Simulation summary

Crystal  Symmetry  Functional  Remark  Ratio of bulk to shear moduli (K/G)  P-wave velocity V_P [km/s]  Shear sound velocity [km/s]  Debye velocity [km/s]  θ_D [K]  Glass limit of κ_lat [W/m-K]
Ti7Sn4  R-3m, rhombohedral  r2SCAN meta-GGA  metallic, and in good metals electrons carry most of the heat  2.24  5.10  2.70  3.02  335  0.81